First-principles data

When a surface Ge atom (bonded to Cl and 3 Si; 2.1 Å below the surface's top heavy atom) of Si0.5Ge0.5(100)-(2×1), with one Cl on each dimer atom is calculated with r2SCAN on r2SCAN+rVV10 geometries (remark: one random arrangement of the alloy), the Bader charge of Ge (ground state) is 0.24 e and the Bader charge of Ge (with the core hole, counting its charge) is -0.31 e.
We ran r2SCAN+rVV10 on rescaled PBEsol geometries on brittle cleavage along a (0001) sheet of Ga solutes occupying Co lattice sites in Co (space group #194) (4.78 Ga atoms/nm² (1 per 4 primitive surface cells), charge-neutral supercell, cleaved between atomic layers 1.98 Å apart) (remark: the same calculation in PBEsol missed its lab check) and found that its change in the relaxed work of separation per Ga atom (its segregation energy from the crystal to the new surface, negative if it embrittles) is -0.99 eV and its relative change in the relaxed work of separation (from the pure crystal's) is -14.7 %.
We ran r2SCAN+rVV10//rev-vdW-DF2 on CH3C(O)2CHC(CH3)O on the (211) surface of iridium (remark: the same calculation in rev-vdW-DF2 missed its lab check) and found that its formation energy (against CH4(g), H2O(g) and H2(g)) is 4.53 eV.
When an O atom (bonded to 2 In, 1 Ga and 1 Zn at 1.90 to 2.22 Å) in amorphous In-Ga-Zn oxide (In:Ga:Zn = 3:1:2) (defect-free, quenched sample 1) is calculated with LAK on r2SCAN geometries (remark: such values missed their lab check; a learned potential made the glass), the quadrupole coupling C_Q of ¹⁷O is 1.79 MHz.
We ran DD-PBE0 on the V_O-2H complex in a-InGaZnO with In:Ga:Zn = 1:2:1 (averaged across sites) (remark: a learned potential made the glass; not checked against measurements; a larger cell would probably lower r2SCAN's barrier at some sites) and found that its lowest single-hop barrier (charge 0, from two H on metals to H2) is 1.32 eV.
When solid Al(C8H20N3)H2 (C8H20N3 has SMILES CN(C)CC[N-]CCN(C)C) (molecular crystal, space group Pbcn, 4 formula units per primitive cell) is calculated with PBE0-D4//rev-vdW-DF2 (remark: the same calculation in rev-vdW-DF2 missed its lab check on differences between like compounds), the static sublimation energy (no vibrations) is 79.8 kJ/mol, the sublimation enthalpy at 298 K (estimated as the static energy minus 2RT) is 74.8 kJ/mol and the D4 dispersion part of the static sublimation energy is 76.4 kJ/mol.
When the gas-phase dissociative ionization e⁻ + GeCl2(NHMe2) → GeCl2 + HNMe2⁺ + 2 e⁻ is calculated with r2SCAN-D4//ωB97X-D3(BJ) (remark: not checked against measurements), the thermochemical threshold energy at 0 K is 9.13 eV.
We ran GGA-PBEsol on interstitial Co in CoSi2 (space group Fm-3m) (remark: the same calculation in r2SCAN missed its lab check on diffusion in compounds) and found that its migration barrier is 2.54 eV and its activation energy of diffusion, formation plus migration (stoichiometric crystal at 300 °C) is 3.13 eV.
When B hopping between interstitial positions in TiN (space group #225) is calculated with RPBE on rescaled r2SCAN geometries (remark: not checked against measurements), the migration barrier for diffusion in three dimensions (without zero-point energy) is 1.06 eV and the migration barrier for diffusion in three dimensions (with zero-point energy from r2SCAN) is 1.05 eV.
When an N atom (bonded to 3 H, and to Si of the surface) of intact adsorbed NH3 on unpassivated silicon (100) in the p(2×2) tilted-dimer structure (at a coverage of 0.85/nm²) is calculated with r2SCAN ΔSCF on r2SCAN+rVV10 geometries (remark: not checked against measurements), the core-level N 1s binding-energy shift (relative to N bonded to 3 H in gaseous NH3) is 1.38 eV, the initial-state part of the N 1s shift (relative to N bonded to 3 H in gaseous NH3) is 4.31 eV and the final-state (screening) part of the N 1s shift (relative to N bonded to 3 H in gaseous NH3) is -2.93 eV.
We ran a collision-limit estimate on PBE0-D3(BJ) on the gas-phase reaction As(OMe)3 → As(OMe)2 + OMe (remark: not checked against measurements) and found that its log10 of an upper bound on the high-pressure rate constant in s⁻¹ (200 °C) is -14.6, its log10 of an upper bound on the high-pressure rate constant in s⁻¹ (300 °C) is -8.8 and its log10 of an upper bound on the high-pressure rate constant in s⁻¹ (400 °C) is -4.6.
We ran transition-state theory on HSE06-D3(BJ)//r2SCAN+rVV10 on butanethiol adsorbed on (101)-oriented α-cristobalite SiO2 capped with 4.9 NH2 per nm² of surface (cell footprint 1.63 nm²) (remark: not checked against measurements; the slab has a lower form; the surface is metastable, as it has a lower form) and found that its Arrhenius activation energy of molecular desorption (250 °C) is 0.61 eV, its log10 of the rate constant of molecular desorption in s⁻¹ (150 °C) is 9.8, its log10 of the rate constant of molecular desorption in s⁻¹ (250 °C) is 11.2, its log10 of the rate constant of molecular desorption in s⁻¹ (350 °C) is 12.1 and its log10 of the rate constant of molecular desorption in s⁻¹ (450 °C) is 12.8.
We ran ωB97M-V//ωB97X-D3(BJ) on the gas-phase dissociation Zr(NMe2)(OH)⁺ → Zr(NMe2)⁺ (rearranged) + OH (remark: not checked against measurements) and found that its dissociation energy at 0 K is 5.52 eV.
When gaseous OsBr3⁺ (triplet, cation of: osmium tribromide) is calculated with r2SCAN-D4//ωB97X-D3(BJ) (remark: the singlet is spin-contaminated, so the true gap is probably about twice this), the electronic energy of the singlet relative to the triplet is 0.24 eV.
When gaseous HfH(NMe2)2⁻ (singlet, anion of: bis(dimethylamido)hydridohafnium) is calculated with ωB97X-D3(BJ), the zero-point energy is 4.523 eV.
We ran r²SCAN on an O atom (bonded to 1 In and 3 Ga at 1.87 to 2.34 Å) in amorphous In-Ga-Zn-O (In:Ga:Zn = 1:4:1) (defect-free, melt-quenched sample 1) (remark: such values missed their lab check; a learned potential made the glass) and found that its quadrupole coupling C_Q of ¹⁷O is 3.58 MHz and its field-gradient asymmetry η is 0.84.
When EtSH adsorbed on fluorinated monoclinic HfO2(001), with 7.6 bridging F per nm² (non-dissociative adsorption, θ = 0.95 nm⁻²) is calculated with rev-vdW-DF2//r2SCAN+rVV10 (remark: not checked against measurements; one of several forms of this termination; the surface is metastable, as it has a lower form), the adsorption energy (negative if bound) is -1.03 eV.
When a substitutional Bi dopant paired with a Ge vacancy (Bi_{Ge}–V_{Ge}) in diamond-cubic Ge (space group #227) (spin-polarized, total moment 1 μB at charge state -2 and 0 μB at charge state -3) is calculated with HISS (remark: such values missed their lab check), the relaxation energy (charge -2, from the geometry of charge -3) is 0.07 eV, the Huang Rhys factor (charge -2, from the geometry of charge -3) is 6.7, the effective phonon energy (charge -2, along the -2/-3 configuration coordinate) is 11 meV, the relaxation energy (charge -3, from the geometry of charge -2) is 0.10 eV, the Huang Rhys factor (charge -3, from the geometry of charge -2) is 8.4 and the effective phonon energy (charge -3, along the -2/-3 configuration coordinate) is 12 meV.
When the reaction Mo(Cp)* → Mo(cyclo[CCHCHCHCH])* + H* on Mo(111) is calculated with harmonic transition-state theory on r2SCAN+rVV10//rev-vdW-DF2 (remark: the same calculation in rev-vdW-DF2 missed its lab check on barriers), the log10 of the forward rate constant in s⁻¹ (200 °C) is 0.4, the log10 of the forward rate constant in s⁻¹ (300 °C) is 2.6, the log10 of the forward rate constant in s⁻¹ (400 °C) is 4.1 and the log10 of the backward rate constant in s⁻¹ (300 °C, per site at unit coverages) is 3.0.
We ran scalar-relativistic r2SCAN on an isolated pair of neutral Al and Sn atoms (lowest electronic state found, classical scattering by the repulsive part of the potential, Al striking Sn at rest, by laboratory energy) (remark: not checked against measurements; the basis may hold a barely bound electron too tightly) and found that its nuclear stopping cross section (at 3682 eV) is 619 eV Å².
When a neutral N atom on C's site in 4H-SiC(000-1):H (cell cross-section 0.98 nm² parallel to the surface) is calculated with r2SCAN+rVV10, the mean length of the N atom's bonds to the host (in the third atomic layer) is 1.91 Å, the mean length of the N atom's bonds to the host (in the fifth atomic layer) is 1.92 Å and the mean length of the N atom's bonds to the host (in the top atomic layer, without that site's H) is 1.78 Å.
We ran optB88-vdW//rev-vdW-DF2 on Al(Me-amd)(CH3)2 adsorbed on Ru(10-11) (Me-amd: N,N'-dimethylacetamidinate) (remark: the same calculation in rev-vdW-DF2 missed its lab check on binding energies; some starts fell apart, so it may be short-lived) and found that its harmonic free energy of adsorption at 10 Pa (200 °C) is -1.17 eV, its harmonic free energy of adsorption at 10 Pa (300 °C) is -0.80 eV and its harmonic free energy of adsorption at 10 Pa (400 °C) is -0.43 eV.
When the reaction Hf(NO3)4 → HfN4O12* (with its ring open) at a full inhibitor layer of acetic acid (bound by AcOH → C2H3O2* + ½ H2; 6.7 per nm²), less one molecule per cell, on Cu(111) (clean surface) (cell footprint 1.48 nm²) is calculated with rev-vdW-DF2//r2SCAN+rVV10 (remark: not checked against measurements; the inhibitors move aside, over an unknown barrier), the reaction energy (from the separated reactants to the adsorbed products) is -1.23 eV.
When Hf in an interstitial position (Hf_{i}) in wurtzite AlN (space group #186) (at the global minimum of its migration energy profile) is calculated with HSE (remark: a rival form or path lies close; not checked against measurements), the lowest principal value of the elastic dipole (positive if it expands the crystal) (charge +2, Fermi level at the valence band top) is 22.4 eV, the middle principal value of the elastic dipole (positive if it expands the crystal) (charge +2, Fermi level at the valence band top) is 22.7 eV and the highest principal value of the elastic dipole (positive if it expands the crystal) (charge +2, Fermi level at the valence band top) is 43.0 eV.